Hg2Ge2PAs3 (space group #1)
functional: DFT (LDA)
remark: doubtful: it includes the strain energy of another functional's geometry
enthalpy of formation: 0.01 eV atom⁻¹